First-principles data

According to r2SCAN shifted to the HSE06 gap, ScAg₅F₈ (C2, No. 5) has an onset of direct absorption at 1 per μm of 3.25 eV, a computed onset above band gap of 0.45 eV, an onset of direct absorption at 10 per μm of 5.40 eV, a direct absorption at 589 nm of 0.00 per μm and an efficiency of an ideal solar cell 0.5 μm thick by direct absorption of 2.8 %.
According to r2SCAN+rVV10 shifted to the HSE06 gap, HgC₄N₂H₄Br₂ (Imma, No. 74) has an onset of direct absorption at 1 per μm of 3.28 eV, a computed onset above band gap of 0.25 eV, an onset of direct absorption at 10 per μm of 3.90 eV, a direct absorption at 589 nm of 0.00 per μm and an efficiency of an ideal solar cell 0.5 μm thick by direct absorption of 2.3 %.
At the r2SCAN shifted to the HSE06 gap + spin-orbit coupling level, UCsO₃Br (P2₁/m, No. 11) shows an onset of direct absorption at 1 per μm of 3.14 eV, a computed onset above band gap of 0.00 eV, an onset of direct absorption at 10 per μm of 3.41 eV, a direct absorption at 589 nm of 0.00 per μm and an efficiency of an ideal solar cell 0.5 μm thick by direct absorption of 3.0 %.
According to r2SCAN+rVV10 shifted to the HSE06 gap, orthorhombic SiS2 (Ibam) has an onset of direct absorption at 1 per μm of 4.59 eV, a computed onset above band gap of 0.74 eV, an onset of direct absorption at 10 per μm of 5.16 eV, a direct absorption at 589 nm of 0.00 per μm and an efficiency of an ideal solar cell 0.5 μm thick by direct absorption of 0.0 %.
According to r2SCAN+rVV10 shifted to the HSE06 gap, La2HgS4 (C2/m) has an onset of direct absorption at 1 per μm of 3.30 eV, a computed onset above band gap of 0.22 eV, an onset of direct absorption at 10 per μm of 3.72 eV, a direct absorption at 589 nm of 0.00 per μm and an efficiency of an ideal solar cell 0.5 μm thick by direct absorption of 2.4 %.
According to r2SCAN shifted to the HSE06 gap, Mg14CdZnO16 (P4/mmm) has an onset of direct absorption at 1 per μm of 5.77 eV, a computed onset above band gap of 1.21 eV, an onset of direct absorption at 10 per μm of 6.27 eV, a direct absorption at 589 nm of 0.00 per μm and an efficiency of an ideal solar cell 0.5 μm thick by direct absorption of 0.0 %.
According to r2SCAN shifted to the HSE06 gap + spin-orbit coupling, CdPbK₂Cl₆ (P4mm, No. 99) has an onset of direct absorption at 1 per μm of 3.30 eV, a computed onset above band gap of 0.24 eV, an onset of direct absorption at 10 per μm of 3.40 eV, a direct absorption at 589 nm of 0.00 per μm and an efficiency of an ideal solar cell 0.5 μm thick by direct absorption of 2.1 %.
According to r2SCAN+rVV10 shifted to the HSE06 gap, ZnCs₂SiS₄ (Fddd, No. 70) has an onset of direct absorption at 1 per μm of 4.83 eV, a computed onset above band gap of 0.38 eV, an onset of direct absorption at 10 per μm of 5.41 eV, a direct absorption at 589 nm of 0.00 per μm and an efficiency of an ideal solar cell 0.5 μm thick by direct absorption of 0.0 %.
At the r2SCAN+rVV10 shifted to the HSE06 gap level, C13H15BrNO5Re (P-1) shows an onset of direct absorption at 1 per μm of 3.91 eV, a computed onset above band gap of 0.06 eV, an onset of direct absorption at 10 per μm of 3.93 eV, a direct absorption at 589 nm of 0.00 per μm and an efficiency of an ideal solar cell 0.5 μm thick by direct absorption of 0.1 %.
At the r2SCAN+U shifted to the HSE06 gap level, CoCs₂SiO₄ (Cmc2₁, No. 36) shows an onset of direct absorption at 1 per μm of 4.57 eV, a computed onset above band gap of 0.15 eV, an onset of direct absorption at 10 per μm of 5.29 eV, a direct absorption at 589 nm of 0.00 per μm and an efficiency of an ideal solar cell 0.5 μm thick by direct absorption of 0.0 %.
According to r2SCAN shifted to the HSE06 gap, CuTlF₃ (I4/mcm, No. 140) has an onset of direct absorption at 1 per μm of 3.74 eV, a computed onset above band gap of 0.09 eV, an onset of direct absorption at 10 per μm of 3.77 eV, a direct absorption at 589 nm of 0.00 per μm and an efficiency of an ideal solar cell 0.5 μm thick by direct absorption of 0.4 %.
According to r2SCAN+rVV10 shifted to the HSE06 gap, C₁₄H₁₀CdN₂O₅ (P2/c, No. 13) has an onset of direct absorption at 1 per μm of 3.09 eV, a computed onset above band gap of 0.23 eV, an onset of direct absorption at 10 per μm of 3.47 eV, a direct absorption at 589 nm of 0.00 per μm and an efficiency of an ideal solar cell 0.5 μm thick by direct absorption of 3.1 %.
According to r2SCAN shifted to the HSE06 gap, PuSr₂O₅ (C2/c, No. 15) has an onset of direct absorption at 1 per μm of 3.07 eV, a computed onset above band gap of 0.29 eV, an onset of direct absorption at 10 per μm of 4.18 eV, a direct absorption at 589 nm of 0.00 per μm and an efficiency of an ideal solar cell 0.5 μm thick by direct absorption of 3.7 %.
According to r2SCAN shifted to the HSE06 gap, TaGaBi₂O₇ (Imma, No. 74) has an onset of direct absorption at 1 per μm of 3.74 eV, a computed onset above band gap of 0.58 eV, an onset of direct absorption at 10 per μm of 4.31 eV, a direct absorption at 589 nm of 0.00 per μm and an efficiency of an ideal solar cell 0.5 μm thick by direct absorption of 0.5 %.
According to r2SCAN+U+rVV10 shifted to the HSE06 gap, FeCs₃Br₅ (I4/mcm, No. 140) has an onset of direct absorption at 1 per μm of 3.85 eV, a computed onset above band gap of 0.35 eV, an onset of direct absorption at 10 per μm of 5.35 eV, a direct absorption at 589 nm of 0.00 per μm and an efficiency of an ideal solar cell 0.5 μm thick by direct absorption of 0.2 %.
According to r2SCAN+U+rVV10 shifted to the HSE06 gap, CrTlGe₂Cl₈ (P3̄, No. 147) has an onset of direct absorption at 1 per μm of 3.27 eV, a computed onset above band gap of 0.20 eV, an onset of direct absorption at 10 per μm of 4.31 eV, a direct absorption at 589 nm of 0.00 per μm and an efficiency of an ideal solar cell 0.5 μm thick by direct absorption of 1.9 %.
According to r2SCAN shifted to the HSE06 gap, CuMgGe2O6 (C2/c) has an onset of direct absorption at 1 per μm of 3.58 eV, a computed onset above band gap of 0.00 eV, an onset of direct absorption at 10 per μm of 4.33 eV, a direct absorption at 589 nm of 0.00 per μm and an efficiency of an ideal solar cell 0.5 μm thick by direct absorption of 0.8 %.
According to r2SCAN shifted to the HSE06 gap, WCaON₂ (P1, No. 1) has an onset of direct absorption at 1 per μm of 3.80 eV, a computed onset above band gap of 0.26 eV, an onset of direct absorption at 10 per μm of 3.88 eV, a direct absorption at 589 nm of 0.00 per μm and an efficiency of an ideal solar cell 0.5 μm thick by direct absorption of 0.3 %.
According to r2SCAN shifted to the HSE06 gap, MoNb₁₂O₃₃ (P1, No. 1) has an onset of direct absorption at 1 per μm of 4.08 eV, a computed onset above band gap of 0.65 eV, an onset of direct absorption at 10 per μm of 4.48 eV, a direct absorption at 589 nm of 0.00 per μm and an efficiency of an ideal solar cell 0.5 μm thick by direct absorption of 0.1 %.
At the r2SCAN shifted to the HSE06 gap level, In₂CaO₄ (Pnma, No. 62) shows an onset of direct absorption at 1 per μm of 3.89 eV, a computed onset above band gap of 0.36 eV, an onset of direct absorption at 10 per μm of 4.64 eV, a direct absorption at 589 nm of 0.00 per μm and an efficiency of an ideal solar cell 0.5 μm thick by direct absorption of 0.2 %.
At the r2SCAN+rVV10 shifted to the HSE06 gap level, C₇H₅FO₂ (P2₁/c, No. 14) shows an onset of direct absorption at 1 per μm of 4.48 eV, a computed onset above band gap of 0.14 eV, an onset of direct absorption at 10 per μm of 4.59 eV, a direct absorption at 589 nm of 0.00 per μm and an efficiency of an ideal solar cell 0.5 μm thick by direct absorption of 0.0 %.
According to r2SCAN+rVV10 shifted to the HSE06 gap, KCsSiSe₃ (C2/m, No. 12) has an onset of direct absorption at 1 per μm of 3.41 eV, a computed onset above band gap of 0.45 eV, an onset of direct absorption at 10 per μm of 4.15 eV, a direct absorption at 589 nm of 0.00 per μm and an efficiency of an ideal solar cell 0.5 μm thick by direct absorption of 1.5 %.
At the r2SCAN+U shifted to the HSE06 gap level, W₂CrLiO₈ (C2/c, No. 15) shows an onset of direct absorption at 1 per μm of 4.05 eV, a computed onset above band gap of 0.25 eV, an onset of direct absorption at 10 per μm of 4.56 eV, a direct absorption at 589 nm of 0.00 per μm and an efficiency of an ideal solar cell 0.5 μm thick by direct absorption of 0.0 %.
At the r2SCAN+rVV10 shifted to the HSE06 gap level, C10H15Cl (P-1) shows an onset of direct absorption at 1 per μm of 6.95 eV, a computed onset above band gap of 0.30 eV, an onset of direct absorption at 10 per μm of 7.43 eV, a direct absorption at 589 nm of 0.00 per μm and an efficiency of an ideal solar cell 0.5 μm thick by direct absorption of 0.0 %.